DFT results

| Compound | System | Theory | Remark | Result |
|---|---|---|---|---|
| clean InAs(110) | surface In atom (bonded to 3 As, and to C of the adsorbate; 0.1 Å below the adsorbate-free surface's top heavy atom) beside the adsorbed product of the step InMe3 → InMe2* + Me*, adsorbate coverage of 0.64 per nm² | r²SCAN ΔSCF on r²SCAN+rVV10 geometries | its lab check passed, but had no case like this; the product may have lower forms | XPS chemical shift of In 3d5/2 from the substrate component -0.34 eV; initial-state contribution to the substrate-referenced indium 3d5/2 binding-energy shift -0.58 eV; In 3d5/2 XPS shift due to final-state effects, measured from the substrate's own peak 0.24 eV |
| hydroxylated bixbyite In2O3(111), with 3.4 bridging OH per nm² | surface In atom (bonded to 5 O, and to O of the adsorbate; 1.3 Å below the adsorbate-free surface's top heavy atom) beside reacted acetylacetone (enol) (split into C5H7O2 (on In) and H (on O)), coverage 0.56 per nm² | r²SCAN ΔSCF on r²SCAN+rVV10 geometries | other products may be lower | XPS chemical shift of In 3d5/2 from the substrate component 0.49 eV; initial-state contribution to the substrate-referenced indium 3d5/2 binding-energy shift 0.40 eV; In 3d5/2 XPS shift due to final-state effects, measured from the substrate's own peak 0.09 eV |
| clean In₀.₅Ga₀.₅As(110) | surface In atom (bonded to 3 As, and to Cl of the adsorbate; 0.3 Å below the adsorbate-free surface's top heavy atom) beside reacted Cl2 (split into Cl (on In) and Cl (on As)), adsorbate coverage of 0.69 per nm² | r²SCAN ΔSCF on r²SCAN+rVV10 geometries | its lab check passed, but had no case like this; the alloy is an ordered stand-in; other products may be lower | XPS chemical shift of In 3d5/2 from the substrate component 0.14 eV; initial-state contribution to the substrate-referenced indium 3d5/2 binding-energy shift -0.15 eV; In 3d5/2 XPS shift due to final-state effects, measured from the substrate's own peak 0.29 eV |
| bare InP(110) | surface In atom (bonded to 3 P, and to N of the adsorbate; 0.5 Å below the adsorbate-free surface's top heavy atom) beside intact adsorbed NH3, coverage 0.68 per nm² | r²SCAN ΔSCF on r²SCAN+rVV10 geometries | its lab check passed, but had no case like this | XPS chemical shift of In 3d5/2 from the substrate component 0.03 eV; initial-state contribution to the substrate-referenced indium 3d5/2 binding-energy shift -0.23 eV; In 3d5/2 XPS shift due to final-state effects, measured from the substrate's own peak 0.26 eV |
| (2×2)-O_hcp/Ru(0001) at θ_O = 0.25 | In atom (in C2H6In; bonded to 2 C, and to O of the surface) of the adsorbed product of the step InMe3 → InMe2* + Me*, adsorbate coverage of 0.99 per nm² | RPBE ΔSCF on r²SCAN+rVV10 geometries | not checked against measurements; the product may have lower forms | work-function-corrected In 3d5/2 core-level shift relative to In bonded to 3 C in gaseous InMe3 (adsorbate-free surface Φ added) 0.00 eV |
| amorphous InGaZnO₄ with a surface OH density of 6.9 nm⁻² | surface In atom (bonded to 4 O; 4.3 Å below the adsorbate-free surface's top heavy atom) beside the adsorbed product of the step O-H* + O-AlMe(OiPr)* → (O)2Al(OiPr)* + CH4 (earlier: AlMe2(OiPr) monomer binds at O-H and loses Me as CH4), adsorbate coverage of 0.86 per nm² | HSE06 ΔSCF on r²SCAN+rVV10 geometries | its lab check passed, but had no case like this; one small patch, and a learned potential made the glass; the surface is metastable, as it has a lower form; the product may have lower forms | XPS chemical shift of In 3d5/2 from the substrate component -0.08 eV |
| hydroxylated (0001) slab of wurtzite ZnO (bridging OH: 5.6 nm⁻²) | In atom (in C10H14InO4; bonded to 4 O, and to 2 O of the surface) of the adsorbed product of the step O-H* + In(acac)3 → O-In(acac)2* + Hacac, adsorbate coverage of 0.92 per nm² | PBEsol ΔSCF on r²SCAN+rVV10 geometries | not checked against measurements; the slab has an unscreened polarization field; the product may have lower forms | core-level In 3d5/2 binding-energy shift (relative to In bonded to 6 O in gaseous In(acac)3) -2.06 eV |